Formula; Symmetry; System; Theory; Ground-state q_Bader(O) [e]; Defect-induced change in the Bader charge on oxygen [e]
α-quartz SiO2; P3221; C on Si's site next to interstitial Li, charge -1, atom: O with 1 C at 1.36 Å and 1 Si at 1.64 Å, 1.4 Å from the defect; r²SCAN; -1.40; 0.22
monoclinic HfO2; P21/c; Sn on Hf's site next to interstitial H, charge -1, atom: O with 2 Hf at 2.04 to 2.08 Å and 1 Sn at 2.15 Å, 2.1 Å from the defect; r²SCAN; -1.30; -0.01